Simulation summary

Calculations on Nb$_2$VSe$_4$Te$_2$ (P3m1, trigonal) with rev-vdW-DF2 yield a density of states within about 0.2 eV of the Fermi level of 0.898 states/eV per atom, a spin polarisation near the Fermi level of 2.74 % and a largest spin moment on one atom of 0.811 μB.

With HSE06, we obtain for MnFe$_3$Co$_3$ (Fmm2, orthorhombic) (+2.4% uniaxial deformation along [010]) a density of states within about 0.2 eV of the Fermi level of 0.299 states/eV per atom, a spin polarisation near the Fermi level of -22.08 % and a largest spin moment on one atom of 3.805 μB.

With optB86b-vdW+U+SOC, we obtain for La$_6$FeBi$_2$ (P$\bar{6}$2m, hexagonal) a density of states within about 0.2 eV of the Fermi level of 1.455 states/eV per atom, a largest spin moment on one atom of 0.607 μB and a largest orbital moment on one atom, in size of 0.040 μB.

With WC, we obtain for Cu$_2$MnGa (Fm$\bar{3}$m, cubic) a density of states within about 0.2 eV of the Fermi level of 0.332 states/eV per atom, a mean Fermi velocity of 7.469 10⁵ m/s, a spin polarisation near the Fermi level of 1.49 % and a largest spin moment on one atom of 3.337 μB.